DFT results

Q: What does r²SCAN give for copper germanide (Cu5Ge) in P-62m, #189 (spin-orbit: if heavy)?
A: The phonon-limited resistivity at 300 K along the best direction is 5.40 μΩ cm, the ratio of the highest to the lowest resistivity by direction is 1.63, the phonon-limited resistivity at 77 K by Ziman's formula in r2SCAN, with any correction for spin-orbit coupling is 1.22 μΩ cm, the rise of the phonon-limited resistivity with temperature at 300 K in r2SCAN, with any correction for spin-orbit coupling is 0.356 % per K, the Drude lifetime of the electrons at 300 K in r2SCAN, with any correction for spin-orbit coupling is 12.8 fs and the plasma energy in r2SCAN, with any correction for spin-orbit coupling is 7.27 eV.

Task: estimate the r²SCAN result for scandium phosphide (Sc3P2) in Pnma, #62.
Answer: phonon-limited resistivity at 300 K along the best direction 34.31 μΩ cm

Task: estimate the r²SCAN result for Zr4MoN4 in I4/m.
Answer: phonon-limited resistivity at 300 K along the best direction 31.24 μΩ cm

Q: What does r²SCAN give for the Y-Ni-In compound Y2Ni3In5 in Cmc2_1, #36?
A: The phonon-limited resistivity at 300 K along the best direction is 20.31 μΩ cm.

Q: What does GGA-PBEsol give for scandium lead sulfide (Sc3PbS) in Pnma, #62?
A: The phonon-limited resistivity at 300 K along the best direction is 145.72 μΩ cm, the ratio of the highest to the lowest resistivity by direction is 1.29, the phonon-limited resistivity at 77 K by Ziman's formula is 31.31 μΩ cm, the rise of the phonon-limited resistivity with temperature at 300 K is 0.357 % per K, the Drude lifetime of the electrons at 300 K is 7.3 fs and the plasma energy in PBEsol is 1.97 eV.

Task: estimate the r²SCAN result for Ti4N5 in I4/m.
Answer: phonon-limited resistivity at 300 K along the best direction 63.69 μΩ cm

Task: estimate the GGA-PBEsol result for Sc6Te2S in P2_1/c, #14.
Answer: phonon-limited resistivity at 300 K along the best direction 160.89 μΩ cm, ratio of the highest to the lowest resistivity by direction 1.29, phonon-limited resistivity at 77 K by Ziman's formula 31.00 μΩ cm, rise of the phonon-limited resistivity with temperature at 300 K 0.358 % per K, Drude lifetime of the electrons at 300 K 11.8 fs and plasma energy in PBEsol 1.53 eV

Q: What does GGA-PBEsol give for DyAl in Pm-3m?
A: The phonon-limited resistivity at 300 K along the best direction is 22.02 μΩ cm, the ratio of the highest to the lowest resistivity by direction is 1.00, the phonon-limited resistivity at 77 K by Ziman's formula is 4.26 μΩ cm, the rise of the phonon-limited resistivity with temperature at 300 K is 0.353 % per K, the Drude lifetime of the electrons at 300 K is 15.4 fs and the plasma energy in PBEsol is 3.80 eV.

Q: What does r²SCAN give for cobalt palladium phosphide (CoPdP) in P4/nmm, #129?
A: The phonon-limited resistivity at 300 K along the best direction is 21.83 μΩ cm.

Q: What does r²SCAN give for zirconium indium carbide (Zr5In2C3) in R-3m, #166?
A: The phonon-limited resistivity at 300 K along the best direction is 13.28 μΩ cm.

Task: estimate the r²SCAN result for the Li-Mg-Ni compound Li3Mg4Ni in P4/mmm, #123 (spin-orbit: if heavy).
Answer: phonon-limited resistivity at 300 K along the best direction 9.19 μΩ cm, ratio of the highest to the lowest resistivity by direction 1.16, phonon-limited resistivity at 77 K by Ziman's formula in r2SCAN, with any correction for spin-orbit coupling 1.30 μΩ cm, rise of the phonon-limited resistivity with temperature at 300 K in r2SCAN, with any correction for spin-orbit coupling 0.381 % per K, Drude lifetime of the electrons at 300 K in r2SCAN, with any correction for spin-orbit coupling 15.4 fs and plasma energy in r2SCAN, with any correction for spin-orbit coupling 5.73 eV

Q: What does GGA-PBEsol give for Sc2NS in P6_3/mmc, #194?
A: The phonon-limited resistivity at 300 K along the best direction is 14.66 μΩ cm, the ratio of the highest to the lowest resistivity by direction is 10.36, the phonon-limited resistivity at 77 K by Ziman's formula is 1.00 μΩ cm, the rise of the phonon-limited resistivity with temperature at 300 K is 0.456 % per K, the Drude lifetime of the electrons at 300 K is 15.3 fs and the plasma energy in PBEsol is 3.91 eV.

Q: What does GGA-PBEsol give for K3In4Bi4 in C2/m?
A: The phonon-limited resistivity at 300 K along the best direction is 116.05 μΩ cm, the ratio of the highest to the lowest resistivity by direction is 3.52, the phonon-limited resistivity at 77 K by Ziman's formula is 46.15 μΩ cm, the rise of the phonon-limited resistivity with temperature at 300 K is 0.337 % per K, the Drude lifetime of the electrons at 300 K is 5.9 fs and the plasma energy in PBEsol is 2.09 eV.

Task: estimate the GGA-PBEsol result for Y3As2Se in Immm, #71.
Answer: phonon-limited resistivity at 300 K along the best direction 15.79 μΩ cm, ratio of the highest to the lowest resistivity by direction 1.08, phonon-limited resistivity at 77 K by Ziman's formula 2.32 μΩ cm, rise of the phonon-limited resistivity with temperature at 300 K 0.366 % per K, Drude lifetime of the electrons at 300 K 16.0 fs and plasma energy in PBEsol 4.31 eV

Task: estimate the GGA-PBEsol result for Sc3Se2S2 in C2/m.
Answer: phonon-limited resistivity at 300 K along the best direction 23.34 μΩ cm, ratio of the highest to the lowest resistivity by direction 1.65, phonon-limited resistivity at 77 K by Ziman's formula 3.32 μΩ cm, rise of the phonon-limited resistivity with temperature at 300 K 0.384 % per K, Drude lifetime of the electrons at 300 K 14.9 fs and plasma energy in PBEsol 3.38 eV

Q: What does GGA-PBEsol give for lutetium cobalt germanide (Lu2CoGe6) in C2/m, #12?
A: The phonon-limited resistivity at 300 K along the best direction is 43.14 μΩ cm, the ratio of the highest to the lowest resistivity by direction is 1.87, the phonon-limited resistivity at 77 K by Ziman's formula is 9.19 μΩ cm, the rise of the phonon-limited resistivity with temperature at 300 K is 0.362 % per K, the Drude lifetime of the electrons at 300 K is 11.3 fs and the plasma energy in PBEsol is 2.74 eV.

Q: What does r²SCAN give for Ta2NiAs in P21/m?
A: The phonon-limited resistivity at 300 K along the best direction is 29.41 μΩ cm.

Task: estimate the GGA-PBEsol result for Hf2Si in I4/mcm.
Answer: phonon-limited resistivity at 300 K along the best direction 13.35 μΩ cm, ratio of the highest to the lowest resistivity by direction 2.52, phonon-limited resistivity at 77 K by Ziman's formula 3.56 μΩ cm, rise of the phonon-limited resistivity with temperature at 300 K 0.366 % per K, Drude lifetime of the electrons at 300 K 16.7 fs and plasma energy in PBEsol 3.62 eV

Q: What does GGA-PBEsol give for Ge2Se3 in P-3m1, #164?
A: The phonon-limited resistivity at 300 K along the best direction is 40.43 μΩ cm, the ratio of the highest to the lowest resistivity by direction is 1.17, the phonon-limited resistivity at 77 K by Ziman's formula is 8.37 μΩ cm, the rise of the phonon-limited resistivity with temperature at 300 K is 0.348 % per K, the Drude lifetime of the electrons at 300 K is 5.6 fs and the plasma energy in PBEsol is 4.51 eV.

Q: What does r²SCAN give for zirconium titanium tin nitride (ZrTi2SnN) in Cmcm, #63?
A: The phonon-limited resistivity at 300 K along the best direction is 22.69 μΩ cm, the ratio of the highest to the lowest resistivity by direction is 4.39, the phonon-limited resistivity at 77 K by Ziman's formula in r2SCAN is 5.55 μΩ cm, the rise of the phonon-limited resistivity with temperature at 300 K in r2SCAN is 0.389 % per K, the Drude lifetime of the electrons at 300 K in r2SCAN is 12.0 fs and the plasma energy in r2SCAN is 3.00 eV.

Q: What does r²SCAN give for Ti3GeN in Cmcm, #63?
A: The phonon-limited resistivity at 300 K along the best direction is 16.15 μΩ cm.

Task: estimate the GGA-PBEsol result for yttrium thorium nitride (YThN2) in P4/mmm, #123.
Answer: phonon-limited resistivity at 300 K along the best direction 11.89 μΩ cm, ratio of the highest to the lowest resistivity by direction 1.06, phonon-limited resistivity at 77 K by Ziman's formula 0.86 μΩ cm, rise of the phonon-limited resistivity with temperature at 300 K 0.438 % per K, Drude lifetime of the electrons at 300 K 13.3 fs and plasma energy in PBEsol 5.52 eV

Task: estimate the r²SCAN result for the Rb-Cd compound Rb3Cd7 in Cmmm, #65.
Answer: phonon-limited resistivity at 300 K along the best direction 90.33 μΩ cm

Task: estimate the r²SCAN result for niobium gallium carbide (Nb8GaC4) in C2/m, #12.
Answer: phonon-limited resistivity at 300 K along the best direction 52.85 μΩ cm